Simulation summary

compound & symmetry & case & functional & remark & result \\
\hline
Sn$_{2}$GeSi$_{11}$ & P1 & As-for-Sn substitution (next to 2 Si and 2 Sn), 1 in 4 & GFN1-xTB (tight binding) & - & density of states within about 0.4 eV of the Fermi level 0.256 states/eV per atom \\
HfPd$_{8}$Al$_{2}$ & Immm & - & r2SCAN+SOC & - & density of states within about 0.4 eV of the Fermi level 0.314 states/eV per atom \\
Mn4Co3 & R-3 & Mg substituting for Mn (next to 6 Co and 2 Mn), 1 in 16 & GGA-PBEsol & doubtful & density of states within about 0.4 eV of the Fermi level 0.782 states/eV per atom; spin polarisation near the Fermi level 60.16 %; net spin moment of the cell 46.84 μB; largest spin moment on one atom 2.695 μB \\
W$_{2}$TiVO$_{8}$ & Pmm2 & neutral native vanadium interstitial, 24-atom cell & WC & - & density of states within about 0.4 eV of the Fermi level 0.567 states/eV per atom; spin polarisation near the Fermi level 28.32 %; net spin moment of the cell 7.947 μB; largest spin moment on one atom 2.559 μB \\
La$_{5}$Pb$_{3}$S & P6$_{3}$/mcm & neutral H in an interstitial position, 36-atom cell & r2SCAN+rVV10+SOC & - & density of states within about 0.4 eV of the Fermi level 0.626 states/eV per atom \\
Pd$_{4}$Se$_{2}$Te$_{3}$S$_{3}$ & P1 & - & r2SCAN+rVV10 & - & density of states within about 0.4 eV of the Fermi level 0.545 states/eV per atom \\
Sc$_{5}$AsSe$_{5}$ & C2/m & - & GGA-PBEsol & - & density of states within about 0.4 eV of the Fermi level 0.327 states/eV per atom \\
NbVMo6 & Amm2 & - & r²SCAN & - & density of states within about 0.4 eV of the Fermi level 0.499 states/eV per atom \\
TlMnVCl$_{6}$ & P312 & neutral Cl monovacancy, 27-atom cell & GGA-PBEsol & - & density of states within about 0.4 eV of the Fermi level 0.444 states/eV per atom; spin polarisation near the Fermi level 99.99 %; net spin moment of the cell 22 μB; largest spin moment on one atom 4.385 μB \\
Nb$_{2}$V$_{5}$Mo$_{5}$ & C2/m & neutral vanadium antisite on the Nb site, 36-atom cell & HSE12s & - & density of states within about 0.4 eV of the Fermi level 0.754 states/eV per atom \\
TaGe$_{2}$ & P3$_{2}$12 & In-for-Ge substitution, 1 in 18 & GGA-PBEsol & - & density of states within about 0.4 eV of the Fermi level 0.321 states/eV per atom \\
tetragonal CuCr$_{2}$O$_{4}$ & I4$_{1}$/amd & Ni-for-Cu substitution, 1 in 4 & GGA-PBEsol & - & density of states within about 0.4 eV of the Fermi level 0.696 states/eV per atom; spin polarisation near the Fermi level 57.39 %; net spin moment of the cell 21.93 μB; largest spin moment on one atom 2.321 μB \\